When BiK₂Se₆Ta [R3, rhombohedral] is calculated with PBEsol (remark: doubtful: the cells may differ in a second way, such as a distortion that only some of them made, so their differences needn't come from the stated change), the E_form is -0.55 eV/atom.
When BrILi₂ [P4/mmm, tetragonal] is calculated with r2SCAN, the E_form is -1.65 eV/atom.
We ran r2SCAN on C₄OSn₅ [Immm, orthorhombic] and found that its E_form is 0.76 eV/atom.
When Au₆GaInSc₈ [C2/m, monoclinic] is calculated with r2SCAN, the E_form is -0.81 eV/atom.
We ran MACE-MPA-0 (machine-learned potential) on CoMoNiSi₆ [Imm2, orthorhombic] and found that its E_form is -0.27 eV/atom.
When Fe₂Sn [P-3m1, trigonal] is calculated with PET-OMat-S (machine-learned potential), the E_form is 0.20 eV/atom.
When MnGe2SeTe2 [Immm] is calculated with PBEsol (remark: not the ground state), the E_form is -0.08 eV/atom.
When AlB₅N₄P₂ [R3, rhombohedral] is calculated with LDA (remark: doubtful: it includes the strain energy of another functional's geometry), the E_form is -0.79 eV/atom.